DFT results

Crystal, Space group, System, Functional, Remark, ΔEf [eV]
Hf1 Pd1 Si1, P21/m, "point defect V_Si⁰ (next to 6 Hf and 3 Pd), 36-site supercell, all Δμ = 0 relative to the elemental phases", DFT-PBEsol, -, 3.7
Be1 Cd1 Se2, P-4m2, "point defect V_Be⁰, 32-site supercell, all Δμ = 0 relative to the elemental phases", DFT (r2SCAN), -, 3.5
Al4 Ir5 Ta1, P4/mmm, "point defect Ta_Al⁰ (site 1 of 2), 40-site supercell, all Δμ = 0 relative to the elemental phases", DFT-PBEsol, doubtful, 1.4
Ga2 Mg1 Pd4 Sc1, R-3m, "point defect V_Sc⁰, 32-site supercell, all Δμ = 0 relative to the elemental phases", DFT (r2SCAN), -, 2.6
Ge3 Si1, Pmmn, "point defect V_Ge⁰ (next to 3 Ge and 1 Si), 32-atom simulation cell, Si-rich chemical potentials", DFT (r2SCAN), -, 3.4
Ga1 Ni1 Sc2, P4/mmm, "point defect V_Ga⁰, 32-site supercell, all Δμ = 0 relative to the elemental phases", DFT (LDA), doubtful: it includes the strain energy of another functional's geometry, 2.1
As1 Ba1 O6 V1, P312, "point defect Li_i⁰, 27-site supercell, all Δμ = 0 relative to the elemental phases", DFT-PBEsol, -, -2.3
Al6 Ta1 Ti5, Cmmm, "point defect Al_Ti⁰ (next to 8 Al, 1 Ta and 3 Ti), 36-site supercell, all Δμ = 0 relative to the elemental phases", DFT-PBEsol, -, 0.3
Pt5 S4 Se6, P-3m1, "point defect V_Pt⁰ (site 3 of 3), 60-site supercell, all Δμ = 0 relative to the elemental phases", rVV10, -, 3.5
Ga3 In3 N8 Sc2, Cm, "point defect V_N⁰ (site 8 of 8), 32-site supercell, all Δμ = 0 relative to the elemental phases", DFT (r2SCAN), -, 2.8
Fe2 K1 La1 O6, P4/mmm, "point defect V_O⁰ (site 2 of 3), 40-site supercell, all Δμ = 0 relative to the elemental phases", DFT-PBEsol, doubtful, 2.0
Bi1 O1 S1, I4/mmm, "point defect V_O⁰, 30-site supercell, all Δμ = 0 relative to the elemental phases", MACE-MPA-0 (machine-learned potential), -, 3.2
As4 Ga5 Sb1, I-4m2, "point defect Cu_i⁰, 30-site supercell, all Δμ = 0 relative to the elemental phases", DFT (r2SCAN), -, 2.1
Sc3NiGa3Si2, P31m, "neutral Sc vacancy, 27-atom cell, from the pure elements", PET-OMat-S (machine-learned potential), -, 2.7
Al4 Ba2 Ga3 Mg1, P-4m2, "point defect V_Ga⁰ (5-fold site), 30-site supercell, all Δμ = 0 relative to the elemental phases", hybrid DFT (HSE06), doubtful: it includes the strain energy of another functional's geometry, 2.1
Ga1 N8 Sc5 Y2, C222, "point defect V_N⁰ (next to 1 Ga, 4 Sc and 1 Y), 32-site supercell, all Δμ = 0 relative to the elemental phases", DFT (LDA), doubtful: it includes the strain energy of another functional's geometry, 3.4
Cd1 Mg2 Se5 Zn2, P1, "point defect V_Mg⁰ (site 2 of 2), 30-site supercell, all Δμ = 0 relative to the elemental phases", DFT (r2SCAN), doubtful, 5.5
In1 N3 Zr4, P63/mmc, "point defect V_N⁰ (site 1 of 2), 48-site supercell, all Δμ = 0 relative to the elemental phases", DFT (LDA), doubtful: it includes the strain energy of another functional's geometry, 4.2
Ge5 Si8 Sn1, Cm, "point defect V_Si⁰ (site 7 of 8), 28-site supercell, all Δμ = 0 relative to the elemental phases", PET-OMat-S (machine-learned potential), -, 2.5
Sc2ZnVO6, P1, "neutral O vacancy (site 5 of 6), 30-atom cell, from the pure elements", DFT-PBEsol, -, 5.2
Ge1 Sb4 Zn3, I-42m, "point defect Zn_i⁰, 32-site supercell, all Δμ = 0 relative to the elemental phases", DFT (LDA), doubtful: it includes the strain energy of another functional's geometry, -0.2
As2 Ba1 Nb1 Ni1, I-4m2, "point defect Ni_i⁰, 25-site supercell, all Δμ = 0 relative to the elemental phases", r²SCAN+rVV10, -, -0.2
N2 S1 Zr3, P63/mmc, "point defect V_S⁰, 48-site supercell, all Δμ = 0 relative to the elemental phases", PET-OMAD-S (machine-learned potential), -, 3.4
Mo1 Si4 Ti3, Pmmm, "point defect C_i⁰, 32-site supercell, all Δμ = 0 relative to the elemental phases", DFT-PBEsol, -, 0.8